{"formula": "ScMn2Ga5", "sg": "I4/mmm", "xc": "r2SCAN+rVV10", "formation energy [eV/atom]": -0.4}
{"formula": "dysprosium indium selenide Dy2InSe", "sg": "Cmcm", "xc": "DFT-r2SCAN", "formation energy [eV/atom]": -1.3}